{"compound": "cubic plutonium monoantimonide", "space_group": "#225", "system": "(001)-oriented surface, film thickness 6.2 Å", "method": "r²SCAN", "work function Φ [eV]": 4.19}
{"compound": "monoclinic C6Hf3N2V4Zr", "space_group": "#6", "method": "HISS+SOC", "calculated electronic band gap [eV]": 0.00}
{"compound": "hexagonal BGeNb2", "space_group": "#194", "method": "PBEsol", "remark": "doubtful", "density of states within about 0.4 eV of the Fermi energy [states/eV per atom]": 0.454}
{"compound": "monoclinic Mg2S3TeZn2", "space_group": "#8", "system": "(010)-oriented surface, film thickness 6.0 Å", "method": "PBEsol", "E_vac − E_VBM [eV]": 5.82}